{"compound": "a-Mg0.7P0.3O1.45 deposited on GaN", "method": "r2SCAN with hybrid band edges", "remark": "a learned potential made the glass", "band offset VBM(GaN) − VBM(Mg0.7P0.3O1.45) [eV]": 1.332}
{"compound": "V2Ga5/O-terminated diamond(111) Schottky junction", "method": "r2SCAN with HSE06 band edges", "remark": "this method failed its lab check", "barrier height ΦBn [eV]": 3.30, "barrier height ΦBp [eV]": 2.00}